{"compound": "Ag5Ni", "space_group": "Cmmm", "method": "PBEsol", "bulk modulus K [GPa]": 131}
{"compound": "LiBSe2", "space_group": "I-42d", "method": "PBEsol", "bulk modulus K [GPa]": 58}
{"compound": "Ba2Pd2Ag", "space_group": "C2/c", "system": "on the lattice of Sr2Pd2Ag", "method": "PBEsol", "bulk modulus K [GPa]": 73}
{"compound": "CrHfPt6", "space_group": "P4/mmm", "method": "PET-OMat-S (machine-learned potential)", "bulk modulus K [GPa]": 217}
{"compound": "WPtNi6", "space_group": "P4/mmm", "method": "EAM (force field)", "bulk modulus K [GPa]": 213}
{"compound": "Cd2Os2LaC", "space_group": "P4/mmm", "method": "HSE06", "bulk modulus K [GPa]": 158}
{"compound": "NiLuC2", "space_group": "P4/nmm", "method": "r2SCAN", "bulk modulus K [GPa]": 192}
{"compound": "Zn3Pt4Ag", "space_group": "I4/mmm", "method": "MACE-MPA-0 (machine-learned potential)", "bulk modulus K [GPa]": 159}
{"compound": "PdPtZr3Hf3", "space_group": "R3", "method": "PBEsol", "bulk modulus K [GPa]": 140}
{"compound": "In7P2As3Sb2", "space_group": "R3m", "method": "PET-OMat-S (machine-learned potential)", "bulk modulus K [GPa]": 45}
{"compound": "MgUBa2S6", "space_group": "Fm-3m", "method": "SevenNet-l3i5 (machine-learned potential)", "bulk modulus K [GPa]": 62}
{"compound": "ZrGeW2Si2", "space_group": "Amm2", "method": "PET-OMAD-S (machine-learned potential)", "bulk modulus K [GPa]": 176}
{"compound": "Fe6PtPd", "space_group": "P-6m2", "method": "MACE-MPA-0 (machine-learned potential)", "bulk modulus K [GPa]": 142}
{"compound": "CsGeO6I", "space_group": "P312", "method": "AM05", "bulk modulus K [GPa]": 53}
{"compound": "PtCo2PdNi4", "space_group": "P-4m2", "method": "SevenNet-l3i5 (machine-learned potential)", "bulk modulus K [GPa]": 205}
{"compound": "Ru2Si", "space_group": "Fm-3m", "method": "r2SCAN", "bulk modulus K [GPa]": 236}